Calculations on a supported Au_2 cluster on bare m-HfO2(-111) (most stable structure located, not reacted with the substrate) with rev-vdW-DF2 (remark: the same calculation in r2SCAN+rVV10 missed its lab check) yield an energy released per atom when isolated adatoms aggregate into the cluster (positive if exothermic) of 1.10 eV, an energy to remove one atom from the cluster as an isolated adatom of 2.20 eV, an energy per atom above the bulk-metal reference of 1.13 eV and an E_bind per atom, free-atom reference (positive = stable) of 2.24 eV.

With HSE06 on r2SCAN+rVV10 geometries, we obtain for P42/nmc-phase Hf0.5Zr0.5O2 whose cation sites are 6.25% Gd and whose O sites are 1.56% vacant, the vacancies compensating the dopant (epitaxial constraint: polar phase (001), biaxial strain -3%, orientation of lowest energy for this phase, 1 SQS, Hf15Zr15Gd2O63) (remark: not checked against measurements; 4f levels left out) a highest occupied level relative to that of the polar Pca2_1 film, aligned at the anions of -0.03 eV and a conduction band minimum relative to that of the polar Pca21 film (aligned at the anions) of 0.79 eV.

With r2SCAN+rVV10, we obtain for a shorted capacitor of wurtzite Al0.86Sc0.14N (0001) between Ru(0001) electrodes (8 cation planes thick, ordered alloy with zigzag chains of the rarer cation, hcp Ru strained to fit the film, abrupt single-domain model, at the interface that the polarization points toward) (remark: not checked against measurements) a surface density of contacts between the film's Sc and the electrode's Ru of 6.6 per nm², a closest Sc(film)···Ru(electrode) contact of 2.60 Å and an avg. contact length, film Sc to electrode Ru of 3.22 Å.

Calculations on a substitutional Ag impurity at the In site (Ag(In)) in cubic diindium trioxide (charge 0, on the In site with 6 O at 2.13 to 2.23 Å, atom: In with 6 O at 2.06 to 2.25 Å, 3.9 Å from the defect) with r2SCAN ΔSCF (remark: such values missed their lab check, which had only other elements) yield an indium 3d core-electron binding energy minus its value at the same site in the defect-free lattice of -0.20 eV, an In 3d core-level binding energy shift relative to the average over In sites in the perfect crystal of -0.18 eV, an initial-state component of the indium 3d XPS chemical shift, referenced to the same crystallographic site in the defect-free host of -0.19 eV and a final-state term of the In 3d CLS (referenced to the equivalent site in the defect-free bulk) of -0.01 eV.

Calculations on Al on La's site next to a vacancy of O in hexagonal La2O3 (P-3m1) (in its lowest form at each charge) with HSE06 (remark: the supercell may bias an open shell's anisotropy; not checked against measurements) yield a (+2/+1) charge transition level above the VBM at -1.5% hydrostatic volume change of 3.772 eV, a (+2/+1) charge transition level above the VBM at +1.5% hydrostatic volume change of 3.785 eV, an ε(+2/+1) − E_VBM at -2% biaxial (001) strain of 3.806 eV, a CTL (+2/+1) from the valence band edge at -1% strain, [100] uniaxial loading, most favourable orientation of 3.755 eV and a CTL (+2/+1) from the valence band edge at +1% strain, [100] uniaxial loading, most favourable orientation of 3.765 eV.

Calculations on intact adsorbed EtOH on α-cristobalite SiO2(101) with 4.9 single silanols per nm² (coverage 0.61 per nm²) with r2SCAN on r2SCAN+rVV10 geometries yield an E_vac(with adsorbate) − E_vac(without adsorbate) of -0.46 eV.

Calculations on Ni(CH2CHCH2)2/δ-Ni2Si(100) (Ni-terminated, axes b < a < c) with detailed balance with unit sticking on r2SCAN+rVV10//rev-vdW-DF2 (remark: the same calculation in rev-vdW-DF2 missed its lab check on binding energies) yield a log10 k_des (s⁻¹) at 200 °C of -15.7, a log10 k_des (s⁻¹) at 300 °C of -9.8 and a log10 k_des (s⁻¹) at 400 °C of -5.7.

With r²SCAN, we obtain for Co substituting for Ru at the Σ3 (111)[1-10] symmetric tilt grain boundary in CsCl-type RuAl (substituting for Ru 2.6 Å from the boundary plane, one solute atom per 0.62 nm²) (remark: not checked against measurements) an E_seg relative to a substitutional site in bulk RuAl (negative if bound) of 0.11 eV.

With LAK on r2SCAN geometries, we obtain for a Ga atom (neighbours O at 1.83, 1.83 and 1.88 Å; nearest metal Ga at 3.14 Å; 1.73 Å from the defect) with the most spin in its sphere at an O vacancy (charge +1; the missing O was bonded to 2 Ga and 2 Zn; nearest metals Ga at 1.7 Å, Zn at 2.1 Å, Zn at 2.3 Å, Ga at 2.6 Å and Zn at 3.5 Å) in reduced-density amorphous InGaZnO4 (ρ = 5.24 g cm⁻³) (remark: a learned potential made the glass; the structure isn't a minimum in HSE06; this form is never the stable one in HSE06) a spin-up minus spin-down s-electron count in the atomic PAW sphere of 0.096 electrons, an α minus β p-electron population in the atom's PAW sphere of 0.098 electrons and a l = 2 spin population in the atom's PAW augmentation sphere of 0.007 electrons.

Calculations on an O atom (bonded to 3 In; 3.84 Å from the defect) at an O vacancy (charge 0; the missing O was bonded to 3 In; nearest metals In at 1.8 Å, In at 1.8 Å, In at 3.0 Å, In at 3.2 Å and In at 3.5 Å) in a-In–Ga–Zn–O with cation ratio In:Ga:Zn = 10:1:1 with HSE06 on r2SCAN geometries (remark: such values missed their lab check; a learned potential made the glass) yield a ¹⁷O quadrupolar coupling constant C_Q of 6.00 MHz.

Calculations on the initial complex formed between ScCl3 and SiCl2 in the gas phase en route to the insertion product Sc(SiCl3)Cl2 (calculated as a singlet) with PW6B95-D3(BJ)//ωB97X-D3(BJ) (remark: not checked against measurements) yield an enthalpy change from the free reactants at 298 K of -124.7 kJ mol⁻¹.

With HSE06, we obtain for a substitutional Ni impurity at the W site (Ni(W)) in 2H-tungsten(IV) selenide a Ni–Se nearest-neighbour bond length for charge +1 of 2.31 Å, an off-centre displacement of the Ni atom at charge +1 of 0.57 Å, a Ni–Se nearest-neighbour bond length for charge 0 of 2.30 Å, an off-centre displacement of the Ni atom at charge 0 of 0.61 Å, a Ni–Se nearest-neighbour bond length for charge -1 of 2.30 Å and an off-centre displacement of the Ni atom at charge -1 of 0.62 Å.

With r2SCAN+rVV10 on rescaled r2SCAN geometries, we obtain for O trapped at a vacancy of Ru in Ru2Al3 (I4/mmm) (O next to 5 Al) (remark: not checked against measurements) a ZPE-uncorrected E_bind(O_i–vacancy) with attraction taken as positive of 2.71 eV and a vacancy trap binding energy for the oxygen interstitial (attraction positive, r2SCAN ZPVE included) of 2.74 eV.

With rev-vdW-DF2, we obtain for the elementary step CH2CHCHCH2O* + * → CH2CHCHCH2* + O* on Rh(111) (remark: not checked against measurements) a reaction energy E_rxn, non-interacting separate adsorbates of -0.59 eV.

With r²SCAN, we obtain for a substitutional C impurity at the Si site (C(Si)) in beta-trisilicon tetranitride (charge 0, Cs symmetry, local vibrational mode: the highest of 3, in a phonon gap) a fraction of the mode's kinetic energy localized on the defect's C atom of 0.45, a KE(N)/KE(mode) for N at 1.54 Å from defect C (maximum over 3 such atoms) of 0.20, a mode kinetic energy fraction on N at 1.53 Å from the defect's C of 0.08, a fraction of the mode's kinetic energy on an N atom 1.54 Å from the defect's C (2nd largest fraction among 3 such atoms) of 0.03, a mode kinetic energy fraction on N at 1.54 Å from the defect C atom (3rd highest value among 3 such neighbors) of 0.03 and a vibration angle of the defect's C atom with respect to the c-axis of 89 °.

Calculations on the B interstitial (B(i)) in α-calcium difluoride with G0W0@r2SCAN + r2SCAN relaxation energies (remark: a lower state may be missing; the host's gap may be too narrow; not converged with the cell's size; not checked against measurements) yield a (0/+1) thermodynamic transition level above the valence band edge of 8.00 eV.

With HSE06, we obtain for a Ge vacancy near the interface of SiO2 on relaxed Si0.75Ge0.25(001) (depth in Si0.75Ge0.25 = 7.9 Å relative to interface 1, first-shell neighbours 1×Ge, 3×Si) (remark: one site in one model) a net spin moment, q = -2 of 0.00 μ_B and a nearest Si–Si spacing across the vacancy for q = -2 of 2.66 Å.

With HSE06, we obtain for P42/nmc-phase ZrO2 whose cation sites are 12.5% Y and whose O sites are 3.12% vacant, the vacancies compensating the dopant (zero pressure, one Zr28Y4O62 SQS) (remark: the same calculation in r2SCAN+rVV10 missed its lab check) a ⟨ε^S⟩, static relative permittivity of 33.8, a lowest principal static dielectric constant at constant strain of 30.4, an intermediate principal static dielectric constant (strain-clamped) of 33.8 and a largest principal static dielectric constant at fixed strain of 37.4.

With HSE06, we obtain for a Mg substitutional (Mg(Si)) in elemental silicon (lowest formation energy configuration for each q) a ΔEf (q = 0) at a hydrostatic volume change ΔV/V0 = -1.5% of 107 meV, a ΔEf (q = 0) at a hydrostatic volume change ΔV/V0 = +1.5% of -108 meV, a change in defect formation energy at -2% biaxial strain in the (001) plane, most favorable orientation, charge state 0 of 53 meV, a change in defect formation energy at +2% biaxial strain in the (001) plane, most favorable orientation, charge state 0 of -264 meV, a strain-induced shift in formation energy for the lowest-energy defect orientation, uniaxial stress along [110], -1% strain, q = 0 of 10 meV and a strain-induced shift in formation energy for the lowest-energy defect orientation, uniaxial stress along [110], +1% strain, q = 0 of -94 meV.

With harmonic transition-state theory on RPBE//rev-vdW-DF2, we obtain for the reaction SiH3N(CH3)2* → SiH2N(CH3)2* + H* on Si-terminated IrSi(011) (axes b < a < c) (remark: a pose with a barely broken bond is lower; it probably has a faster way to split; the saddle is mainly another motion than the bond's breaking) a log10 of the forward rate constant in s⁻¹ at 200 °C of 10.7, a log10 of the forward rate constant in s⁻¹ at 300 °C of 10.9 and a log10 of the forward rate constant in s⁻¹ at 400 °C of 11.0.

Calculations on Ni4Nb5P4 (I4/m) (at the r2SCAN equilibrium geometry) with r2SCAN + spin-orbit coupling + Boltzmann transport with a constant relaxation time (remark: the same calculation in r2SCAN missed its lab check on Hall coefficients for a constant mean free path; a component's sign depends on the scattering that is assumed) yield an ordinary low-field Hall coefficient RH for B ∥ a at 295 K (negative for electrons) of 0.463 ×10⁻¹⁰ m³/C, a low-field ordinary Hall coefficient RH at 295 K for B ∥ c of -1.19 ×10⁻¹⁰ m³/C and a directionally averaged low-field Hall coefficient R0 at T = 295 K of -0.086 ×10⁻¹⁰ m³/C.

With ωB97M-V without VV10//ωB97X-D3(BJ), we obtain for gaseous MoCl(CO)4 (name: tetracarbonylchloromolybdenum) a μ_tot of 2.07 D.

With DD-r2SCAN, we obtain for a substitutional Be impurity at the Al site (Be(Al)) in α-aluminum(III) oxide (R-3c) (lowest formation energy configuration for each q) (remark: the supercell may bias an open shell's anisotropy; not checked against measurements) a lowest of the three principal elastic dipole components, charge +1, Fermi level pinned to the VBM (positive = lattice dilation) of -2.8 eV, a middle eigenvalue of the elastic dipole tensor, charge state +1, EF at the valence band maximum (positive for lattice expansion) of -2.1 eV and a largest principal value of the elastic dipole tensor in charge state +1 with the Fermi level at the VBM (positive for lattice expansion) of 13.7 eV.

With r²SCAN, we obtain for an O atom (of a hydroxyl; neighbours In at 2.24 Å (which has 5 O), In at 2.31 Å (5 O), In at 2.52 Å (6 O); H at 0.971 Å; 0.97 Å from the defect) at interstitial H (charge -1; as a hydroxyl; nearest metals In at 2.7 Å, In at 2.7 Å, In at 2.9 Å, In at 3.1 Å and Zn at 3.1 Å) in amorphous In-Zn oxide (In:Zn = 1:1) (remark: not checked against measurements; a learned potential made the glass; it may ionize in a larger cell; metals trap two of the electrons, and in HSE06 such forms are almost never as stable as charge +1; includes a lasting rearrangement of the glass; without the cell's charged background, about 0.2 eV higher per unit of positive charge; with the core hole its sign may differ) an initial-state O 1s core-level binding energy shift relative to the O average in the defect-free film of 0.67 eV and an O 1s BE shift (initial state only, same atom, defective minus pristine) of 0.81 eV.

With a collision-limit estimate on ωB97M-V//PBE0-D3(BJ), we obtain for the gas-phase reaction SiCpH3 → SiCpH2 + H (remark: not checked against measurements) a log10 of the upper limit to the high-pressure-limit rate constant (s⁻¹) at 200 °C of -25.6, a log10 of the upper limit to the high-pressure-limit rate constant (s⁻¹) at 300 °C of -18.2 and a log10 of the upper limit to the high-pressure-limit rate constant (s⁻¹) at 400 °C of -12.9.

With RPBE//PBE0-D3(BJ), we obtain for the gas-phase reaction RhCp(CO)2 → RhCp(CO) + CO (remark: not checked against measurements; a ground state's spin is unsure) a heat of reaction, ΔH, at 298 K of 214.2 kJ mol⁻¹.

Calculations on gaseous SiF3(OSiMe3) (name: trifluoro(trimethylsiloxy)silane) with r2SCAN-D4//ωB97X-D3(BJ) (remark: not checked against measurements) yield a vertical ionization energy of 10.34 eV and an AIE of 9.49 eV.

With r²SCAN, we obtain for Sc impurity at the Σ5 (310)[001] symmetric tilt grain boundary in face-centered cubic Cu (replacing copper 1.6 Å from the grain-boundary plane, one solute atom for every 0.81 nm²) (remark: this method missed its lab check) a solute segregation energy, referenced to a substitutional site in bulk Cu (negative values favour segregation) of -0.57 eV.

With r2SCAN molecular dynamics, we obtain for a recoiling Ge atom in SiGe (F-43m) (bonded to 4 Si, 144-atom cell at 0 K, kicked about 3° off [111], 68° from pointing at a bonded neighbour, on a line that passes 2.1 Å from the Si atom 4.1 Å ahead, one trajectory after a recoil of 13.1 eV) a distance of the primary knock-on atom (PKA) from its initial position at 6.85 fs of 0.40 Å, a distance of the primary knock-on atom (PKA) from its initial position at 8.8 fs of 0.51 Å, a distance of the primary knock-on atom (PKA) from its initial position at 12.8 fs of 0.74 Å, a distance of the primary knock-on atom (PKA) from its initial position at 19.03 fs of 1.07 Å, a distance of the primary knock-on atom (PKA) from its initial position at 27.81 fs of 1.52 Å and a distance of the primary knock-on atom (PKA) from its initial position at 39.89 fs of 2.07 Å.

With DLPNO-CCSD(T)/CBS//B3LYP-D4 plus ωB97M-V/SMD solvation with no outer waters, we obtain for the aqueous equilibrium [Zn(H2O)6]²⁺ + F⁻ ⇌ [ZnF(H2O)5]⁺ + H2O (remark: the same calculation in ωB97M-V/SMD missed its lab check; the method's mean absolute error on like measurements is 9.5 log units) a log10 K_assoc at T = 25 °C of 14.8.

With RPBE, we obtain for a regular Si-Si bond near the interface of nitrided SiO2 on Si(001) (1.2 Å into the Si from interface 1, total charge 0, reaction: Si-Si + HF → Si-F + H-Si) (remark: one path at one site in one model; not checked against measurements) an Ea,fwd of 1.49 eV, a reverse energy barrier of 1.53 eV and a reaction energy, ΔE of -0.04 eV.

With B2GP-PLYP-D3(BJ)//ωB97X-D3(BJ), we obtain for gas-phase CH3⁺ formation via e⁻ + CH3CHF2 → CHF2 + CH3⁺ + 2e⁻ (parent molecule: 1,1-difluoroethane) (remark: this method's mean absolute error is over its lab check's limit) a thermodynamic threshold energy at 0 K of 13.78 eV.